Computed values

wurtzite AlN (P63mc), Pd on Al's site, charge +1, spin 1, about C3v symmetry, nucleus: Al with 4 N at 1.87 to 1.89 Å, 3.18 Å from the atom with the most spin, mean of 6 alike by DD-PBE0 on HSE06 geometries => quadrupole coupling eQVzz/h of ²⁷Al -2.61 MHz, net spin on the atom (in its Voronoi cell) 0.009 electrons